Formula & Space group & Case & Functional & Volume [Å³/atom] \\
\hline
ordered NbOI$_{0.5}$Br$_{1.5}$ & P1, No. 1 & +1% uniaxial strain along [010] & optB88-vdW & 24 \\
HfAlSi & Fdd2, No. 43 & - & HSE12s+SOC & 17 \\